First-principles data

crystal; symmetry; theory; result
Al4Au3Cu7; C2/m, #12; r2SCAN; "bare intraband plasma frequency ħω_p 6.97 eV; smallest eigenvalue of the unscreened plasma frequency tensor 6.44 eV; energy of the lowest plasmon mode 14.69 eV; −ε1/ε2 at 633 nm 0.64; percentage of solar radiation absorbed by an opaque slab 28 %; luminous transmittance T_lum for a 10 nm thin film 36 %"
Au2TaZn; P4/mmm, #123; r2SCAN; "bare intraband plasma frequency ħω_p 7.23 eV; smallest eigenvalue of the unscreened plasma frequency tensor 5.99 eV; energy of the lowest plasmon mode 12.68 eV; −ε1/ε2 at 633 nm 0.68; percentage of solar radiation absorbed by an opaque slab 33 %; luminous transmittance T_lum for a 10 nm thin film 41 %"
YAlGe2; I4/mmm; r2SCAN; "bare intraband plasma frequency ħω_p 4.17 eV; smallest eigenvalue of the unscreened plasma frequency tensor 2.53 eV; energy of the lowest plasmon mode 15.78 eV; percentage of solar radiation absorbed by an opaque slab 45 %; luminous transmittance T_lum for a 10 nm thin film 17 %; width of the hyperbolic region 0.00 eV"
Ga4Nb2Y; I4/mmm, #139; r2SCAN; "bare intraband plasma frequency ħω_p 3.61 eV; smallest eigenvalue of the unscreened plasma frequency tensor 3.38 eV; energy of the lowest plasmon mode 16.28 eV; percentage of solar radiation absorbed by an opaque slab 48 %; luminous transmittance T_lum for a 10 nm thin film 24 %; width of the hyperbolic region 0.00 eV"
BSi3Ta5; P63/mcm, #193; r2SCAN; "bare intraband plasma frequency ħω_p 3.71 eV; smallest eigenvalue of the unscreened plasma frequency tensor 3.47 eV; energy of the lowest plasmon mode 21.48 eV; percentage of solar radiation absorbed by an opaque slab 41 %; luminous transmittance T_lum for a 10 nm thin film 22 %; width of the hyperbolic region 0.00 eV"
simple hexagonal Sn; -; r2SCAN; "bare intraband plasma frequency ħω_p 10.33 eV; smallest eigenvalue of the unscreened plasma frequency tensor 10.07 eV; energy of the lowest plasmon mode 13.60 eV; −ε1/ε2 at 633 nm 0.90; percentage of solar radiation absorbed by an opaque slab 15 %; luminous transmittance T_lum for a 10 nm thin film 10 %"
GaPd6Sb; P4/mmm, #123; r2SCAN; "bare intraband plasma frequency ħω_p 2.10 eV; smallest eigenvalue of the unscreened plasma frequency tensor 2.02 eV; −ε1/ε2 at 633 nm 0.13; percentage of solar radiation absorbed by an opaque slab 36 %; luminous transmittance T_lum for a 10 nm thin film 13 %; width of the hyperbolic region 0.00 eV"
Mg3Pt2Y4; P2/m, #10; r2SCAN; "bare intraband plasma frequency ħω_p 3.00 eV; smallest eigenvalue of the unscreened plasma frequency tensor 2.46 eV; energy of the lowest plasmon mode 12.47 eV; −ε1/ε2 at 633 nm 0.25; percentage of solar radiation absorbed by an opaque slab 40 %; luminous transmittance T_lum for a 10 nm thin film 33 %"
AuNiPSr; P4/nmm, #129; r2SCAN; "bare intraband plasma frequency ħω_p 4.59 eV; smallest eigenvalue of the unscreened plasma frequency tensor 1.61 eV; energy of the lowest plasmon mode 12.33 eV; −ε1/ε2 at 633 nm 0.53; percentage of solar radiation absorbed by an opaque slab 42 %; luminous transmittance T_lum for a 10 nm thin film 46 %"
Ta2Te3; P21/m, #11; r²SCAN+rVV10; "bare intraband plasma frequency ħω_p 1.80 eV; smallest eigenvalue of the unscreened plasma frequency tensor 1.24 eV; energy of the lowest plasmon mode 18.77 eV; percentage of solar radiation absorbed by an opaque slab 60 %; luminous transmittance T_lum for a 10 nm thin film 42 %; width of the hyperbolic region 0.00 eV"
CCd2Sc2; R-3m, #166; r2SCAN; "bare intraband plasma frequency ħω_p 4.16 eV; smallest eigenvalue of the unscreened plasma frequency tensor 3.40 eV; energy of the lowest plasmon mode 10.22 eV; −ε1/ε2 at 633 nm 0.28; percentage of solar radiation absorbed by an opaque slab 37 %; luminous transmittance T_lum for a 10 nm thin film 23 %"
PdSrZn6; P4/mmm, #123; r2SCAN; "bare intraband plasma frequency ħω_p 6.20 eV; smallest eigenvalue of the unscreened plasma frequency tensor 5.73 eV; energy of the lowest plasmon mode 11.17 eV; −ε1/ε2 at 633 nm 1.7; percentage of solar radiation absorbed by an opaque slab 22 %; luminous transmittance T_lum for a 10 nm thin film 31 %"